DFT results

| Crystal | Symmetry | Case | Method | Result |
|---|---|---|---|---|
| Sr2Cu2In | Cmmm, orthorhombic | - | DFT-r2SCAN | ε′(633 nm) -7.7; imaginary part of the dielectric function at 633 nm 7.6 |
| Ca2PdCu3Sb4 | P-4m2 | - | DFT-r2SCAN | Ca 3d partial density of states at the Fermi level per eV per Ca atom 0.22; Pd 4d partial density of states at the Fermi level per eV per Pd atom 0.36; Cu 3d partial density of states at the Fermi level per eV per Cu atom 0.12; Sb 5s partial density of states at the Fermi level per eV per Sb atom 0.031; Sb 5p partial density of states at the Fermi level per eV per Sb atom 0.46 |
| La3Co3Sn | P63/m, hexagonal | - | DFT-r2SCAN | Co quadrupolar coupling constant CQ (absolute value) 44.1 MHz; highest nuclear quadrupole resonance frequency of cobalt 9.45 MHz; principal component of the electric field gradient at the tin site 18.9 ×10²¹ V/m²; asymmetry parameter of the electric field gradient at Sn 0.04 |
| YHfPd4Al2 | P-6m2, hexagonal | - | DFT-r2SCAN | plasma energy 4.67 eV; Fermi-surface rms average of vF 5.12 ×10⁵ m/s; ρ0 × λ 12.3 ×10⁻¹⁶ Ω m²; ħω_p,min 3.30 eV; highest plasma frequency ωp in any direction 5.22 eV; ρ × λ (best axis) 10.3 ×10⁻¹⁶ Ω m² |
| NiPt2 | P-3m1, trigonal | - | DFT-r2SCAN | shortest Ni–Pt distance 2.59 Å |
| ScSnTe3 | P21/m, monoclinic | - | r2SCAN+rVV10 | reflectance at 450 nm 44 %; reflectance at 550 nm 44 %; reflectance at 633 nm 38 %; reflectance at 650 nm 38 % |
| La4CoPdI2 | P2/m, monoclinic | - | r2SCAN+rVV10 | ρλ product along the least favorable axis 223 ×10⁻¹⁶ Ω m² |
| Sr2Ga7Ge | P-4m2, tetragonal | - | DFT-r2SCAN | Sr 4d partial density of states at the Fermi level per eV per Sr atom 0.13; Ga 4s partial density of states at the Fermi level per eV per Ga atom 0.039; Ga 4p partial density of states at the Fermi level per eV per Ga atom 0.16; Ge 4s partial density of states at the Fermi level per eV per Ge atom 0.068; Ge 4p partial density of states at the Fermi level per eV per Ge atom 0.19 |
| CuInTi4Se8 | R3m | - | DFT-r2SCAN | VB1–VB2 splitting in the spin channel of the VBM 0.00 eV |
| NiIr5 | Amm2 | 193Ir Mössbauer spectrum | DFT-r2SCAN | mean isomer shift δ with respect to metallic iridium 0.15 mm/s |
| Ca2YIn3 | P4/mmm, tetragonal | - | DFT-r2SCAN | spectral width of the hyperbolic regime 0.00 eV; mean interband ε″ (800–2500 nm) 30 |
| CaAu2Sn | Fm-3m, cubic | - | DFT-r2SCAN | plasma energy 6.27 eV; Fermi-surface rms average of vF 9.75 ×10⁵ m/s; ρ0 × λ 13.4 ×10⁻¹⁶ Ω m² |